Computed values

| crystal | case | theory | mean anion travel with respect to the cation sublattice [angstrom] | path-averaged effective charge of an anion [e] |
|---|---|---|---|---|
| HfO2 (Pca2₁) doped with Sn at 12.5% of the cation sublattice | all stresses relaxed to zero, one SQS model Hf28Sn4O64, homogeneous (not domain-wall) switching with polar and spacer layers swapped | r2SCAN+rVV10 | 0.544 | -1.92 |
| polar orthorhombic (Pca21) ZrO2 with Gd on 6.25% of the cation sites and Nb on 6.25% of the cation sites | all stresses relaxed to zero, one SQS model Zr28Gd2Nb2O64, homogeneous (not domain-wall) switching with polar and spacer layers swapped | r2SCAN+rVV10 | 0.574 | -1.98 |
| polar orthorhombic ZrO2 (space group 29) with cation-site Ba at 3.12% and compensating O vacancies on 1.56% of the O sublattice | +1% biaxially strained (001) film, disorder represented by a single Zr31BaO63 SQS, concerted polarization flip via Pbcm as the oxygens pass between cations from one side of their plane to the other | r2SCAN+rVV10 | 0.694 | -2.06 |
| polar orthorhombic HfO2 (space group 29) with cation-site Mg at 3.12% and compensating O vacancies on 1.56% of the O sublattice | 0% biaxially strained (111) film, disorder represented by a single Hf31MgO63 SQS, concerted polarization flip via Pbcm as the oxygens pass between cations from one side of their plane to the other | r2SCAN+rVV10 | 0.696 | -2.02 |
| polar orthorhombic Hf0.5Zr0.5O2 (space group 29) with cation-site Gd at 6.25% and compensating O vacancies on 1.56% of the O sublattice | ε = -3% (biaxial), (001) film, Hf15Zr15Gd2O63 SQS supercell, uniform P reversal, spacer and polar layers trading places | r2SCAN+rVV10 | 0.584 | -2.06 |
| polar orthorhombic HfO2 (space group 29) with cation-site Ca at 3.12% and compensating O vacancies on 1.56% of the O sublattice | +1% biaxially strained (111) film, disorder represented by a single Hf31CaO63 SQS, concerted polarization flip via Pbcm as the oxygens pass between cations from one side of their plane to the other | r2SCAN+rVV10 | 0.715 | -2.03 |
| wurtzite Al0.75Sc0.25N with La on 16.7% of the cation sites | (0001) film at -1% biaxial strain, one quasi-random Al28Sc12La8N48 cell, uniform polarization reversal through the layered hexagonal structure | r2SCAN+rVV10 | 1.174 | -2.94 |
| polar orthorhombic (Pca21) ZrO2 with Y on 6.25% of the cation sites and Ta on 6.25% of the cation sites | ε = 0% (biaxial), (001) film, Zr28Y2Ta2O64 SQS supercell, uniform P reversal, spacer and polar layers trading places | r2SCAN+rVV10 | 0.571 | -1.97 |
| polar orthorhombic HfO2 (space group 29) with cation-site Ni at 6.25% and compensating O vacancies on 3.12% of the O sublattice | all stresses relaxed to zero, one SQS model Hf30Ni2O62, homogeneous (not domain-wall) switching with polar and spacer layers swapped | r2SCAN+rVV10 | 0.502 | -1.96 |
| Hf0.5Zr0.5O2 in the polar orthorhombic Pca2_1 structure with La replacing 3.12% and Al replacing 3.12% of the cations, charge-balanced by vacancies on 1.56% of the O sites | all stresses relaxed to zero, one SQS model Hf15Zr15LaAlO63, homogeneous (not domain-wall) switching with polar and spacer layers swapped | r2SCAN+rVV10 | 0.514 | -1.96 |
| polar orthorhombic (Pca21) Hf0.5Zr0.5O2 | (001) film at -3% biaxial strain, one quasi-random Hf16Zr16O64 cell, uniform polarization reversal with oxygen crossing the cation planes, through Pbcm | r2SCAN+rVV10 | 0.670 | -1.94 |
| polar orthorhombic HfO2 (space group Pca2₁) | (111)-oriented film under -2% epitaxial (biaxial) strain, coherent switching in which polar and spacer layers interchange | r2SCAN+rVV10 | 0.597 | -1.96 |